{"compound": "gas-phase ion-pair formation e⁻ + Pd(allyl)2 → Pd(allyl)⁺ + allyl⁻ + e⁻", "method": "ωB97M-V//ωB97X-D3(BJ)", "remark": "not checked against measurements", "E_th (thermochemical, 0 K) [eV]": 8.71}
{"compound": "interstitial H in amorphous In-Zn oxide (In:Zn = 1:1)", "system": "mean over samples", "method": "DD-PBE0 + transition-state theory with r2SCAN prefactors", "remark": "a learned potential made the glass; the activation energy is too high, to judge by measurements", "log10(D [cm²/s]) (q = +1, T = 100 °C)": -17.3, "log10(D [cm²/s]) (q = +1, T = 200 °C)": -14.0, "log10(D [cm²/s]) (q = +1, T = 300 °C)": -11.9, "log10(D [cm²/s]) (q = +1, T = 400 °C)": -10.4}
{"compound": "a shorted capacitor of tetragonal (P4mm) PbTiO3 (001) between VN(001) electrodes", "system": "17 cation planes thick, ending in PbO, rock-salt VN strained to fit the film, abrupt single-domain model, planes counted from the interface that the polarization points away from", "method": "r2SCAN+rVV10", "remark": "not checked against measurements; the electrode is strained by up to 5.3%", "average cation charge from Bader analysis in cation layer 1 [e]": 1.30, "average cation charge from Bader analysis in cation layer 2 [e]": 2.25, "average cation charge from Bader analysis in cation layer 3 [e]": 1.42, "average cation charge from Bader analysis in cation layer 4 [e]": 2.27, "average cation charge from Bader analysis in cation layer 5 [e]": 1.42, "average cation charge from Bader analysis in cation layer 6 [e]": 2.28}
{"compound": "reaction Rh(acac)(cod)* → Rh(cod)* + acac* on Rh(111) precovered with 5.1 H per nm²", "system": "1.57 nm² cell, acac: acetylacetonate, cod: 1,5-cyclooctadiene", "method": "harmonic transition-state theory on optB88-vdW//rev-vdW-DF2", "remark": "the same calculation in rev-vdW-DF2 missed its lab check on clean surfaces' barriers; DFT didn't follow the whole path; an earlier saddle may be higher; may be too fast, as any rise to the separated fragments isn't counted", "log10 k_fwd (s⁻¹) at 200 °C": 10.0, "log10 k_fwd (s⁻¹) at 300 °C": 10.7, "log10 k_fwd (s⁻¹) at 400 °C": 11.1, "log10 of the reactive sticking coefficient at 300 °C, neglecting site blocking by the layer": 0.0}